Computed values

Q: What does r2SCAN+rVV10 give for a shorted capacitor of polar (Pca21) Hf0.5Zr0.5O2 (111) between Ir(111) electrodes (10 cation planes thick, ordered alloy, fcc Ir strained to fit the film, abrupt single-domain model, polarization counted from cubic fluorite, at the interface that the polarization points away from) (remark: not checked against measurements)?
A: The density of atomic contacts across the interface between film-side O and electrode-side Ir is 8.8 per nm², the minimum distance between O in the film and Ir in the electrode is 1.98 Å, the ⟨d⟩ of O(film)–Ir(electrode) contacts is 2.14 Å, the density of atomic contacts across the interface between film-side Hf and electrode-side Ir is 15.5 per nm², the minimum distance between Hf in the film and Ir in the electrode is 2.99 Å and the ⟨d⟩ of Hf(film)–Ir(electrode) contacts is 3.45 Å.